PBEsol ΔSCF on r2SCAN+rVV10 geometries gives a surface Si atom (bonded to 3 Si, and to Cl of the adsorbate; 1.5 Å below the adsorbate-free surface's top heavy atom) beside reacted HfCl4 (split into Cl3FHf (with F from the slab, on F) and Cl (on Si)) on dimerized Si(100) (2×1) with a monolayer of F, one on each dimer atom (surface coverage 0.85 nm⁻²) (remark: its lab check passed, but had no case like this; other products may be lower) an EB(Si 2p3/2) (adsorbate-free surface E_vac = 0, calibrated to one experimental line) of 106.36 eV and an EB(Si 2p3/2) − EB(substrate Si 2p3/2) of 0.72 eV. PBEsol ΔSCF on r2SCAN+rVV10 geometries gives a surface Si atom (bonded to O and 2 C, and to Cl of the adsorbate; 1.4 Å below the adsorbate-free surface's top heavy atom) beside reacted BCl3 (split into CH3BCl2 (with CH3 from the slab, with no bond to the surface) and Cl (on Si)) on α-cristobalite SiO2(101) with 2.4 OSiMe3 and 2.4 OH per nm² (coverage 0.61 per nm²) (remark: its lab check passed, but had no case like this; one of several forms of this termination; other products may be lower) an EB(Si 2p3/2) (adsorbate-free surface E_vac = 0, calibrated to one experimental line) of 106.55 eV and an EB(Si 2p3/2) − EB(substrate Si 2p3/2) of -1.03 eV.